Computed values

MgZnSe2 in Pna2_1, No. 33 (T = 300 K) was studied in r2SCAN+rVV10, where its lattice thermal conductivity equals 11 W m-1 K-1, its κL (isotopically pure) equals 12 W m-1 K-1, its lattice thermal conductivity at a grain size of 100 nm equals 5.1 W m-1 K-1, its phonon thermal diffusivity Dph equals 7.0 mm²/s, its volumetric specific heat at constant volume equals 1.59 MJ/(m³ K) and its anharmonic phonon linewidth as a percentage of phonon frequency (weighted by heat capacity) equals 0.89.
Positive charge carriers (holes) in W3MoSe4S4 in P-6m2, No. 187 was studied in HSE06 + SOC, where its thermopower at 300 K for a doping level of 1e+18 cm⁻³ equals 404 uV/K, its thermopower at 300 K for a doping level of 1e+19 cm⁻³ equals 207 uV/K, its thermopower at 300 K for a doping level of 1e+20 cm⁻³ equals 55 uV/K and its thermopower at 300 K for a doping level of 1e+21 cm⁻³ equals 29 uV/K.